amorphous SiO2 with 4.1 OH/nm², band of the antisymmetric deformation of CH3 bonded to Si (6 modes per cell) at the reacting site after the step O-H* + SiMe3Cl → O-SiMe3* + HCl, cell area 1.5 nm² | rev-vdW-DF2 (remark: such values missed their lab check in r2SCAN+rVV10; one small patch, and a learned potential made the glass; the product may have lower forms) | harmonic freq. (intensity-weighted avg.) 1415 1/cm
elemental silicon-I, N interstitial defect (N_i), charge +1, C2v symmetry, local vibrational mode: the highest of 2, mainly a stretch of Si-N | HSE06 at r2SCAN's lattice | harmonic vibrational frequency (64-site supercell, single k-point) 898 1/cm
gaseous CI3⁺, singlet, cation of: triiodomethyl radical | ωB97X-D3(BJ) | harmonic vibrational wavenumber (mode 1 of 6, in increasing order) 120 1/cm | harmonic vibrational wavenumber (mode 2 of 6, in increasing order) 120 1/cm | harmonic vibrational wavenumber (mode 3 of 6, in increasing order) 234 1/cm | harmonic vibrational wavenumber (mode 4 of 6, in increasing order) 359 1/cm | harmonic vibrational wavenumber (mode 5 of 6, in increasing order) 818 1/cm | harmonic vibrational wavenumber (mode 6 of 6, in increasing order) 818 1/cm
hydroxylated α-Al2O3(0001) slab bearing 15.3 bridging OH per square nanometer of surface, band of the O-H stretch of hydrogen-bonded OH bonded to two Al (2 modes per cell) at the reacting site before the step O-H* + MoCl5 → O-MoCl4* + HCl, cell area 1.4 nm² | rev-vdW-DF2 (remark: such values missed their lab check in r2SCAN+rVV10) | harmonic freq. (intensity-weighted avg.) 3425 1/cm
β-Si3N4 [P63/m], B on Si's site next to a vacancy of N, charge 0, Cs symmetry, local vibrational mode: the only one, mainly a stretch of N-B | RPBE at r2SCAN's lattice (remark: may lie within the host's longitudinal optical band) | harmonic frequency ω 1176 1/cm
β-Ga2O3 [C2/m], interstitial O next to interstitial O, charge +2, at a 3-fold site of O, C1 symmetry, local vibrational mode: the highest of 2, shared by the defect's O and O | PBEsol at r2SCAN's lattice (remark: its lab check passed, but had no case like this) | harmonic frequency ω 962 1/cm
gaseous Si(O)H⁻, singlet, anion of: hydridooxosilicon | ωB97X-D3(BJ) | harmonic vibrational wavenumber (mode 1 of 3, in increasing order) 815 1/cm | harmonic vibrational wavenumber (mode 2 of 3, in increasing order) 1094 1/cm | harmonic vibrational wavenumber (mode 3 of 3, in increasing order) 1548 1/cm
hydroxylated monoclinic HfO2(-111) slab carrying 2.3 bridging and 2.3 terminal OH groups per square nanometer, band of the rock of CH3 bonded to C (mixed with the C-C stretch of CH3 bonded to C; the lower in wavenumber of 2 such; one mode per cell) at the reacting site after the step OH* + EtSH → SEt* + H2O, cell area 1.3 nm² | r2SCAN+rVV10 (remark: such values missed their lab check in r2SCAN+rVV10; the product may have lower forms) | harmonic frequency ω 986 1/cm | ν̃_harm with H replaced by ²H 770 1/cm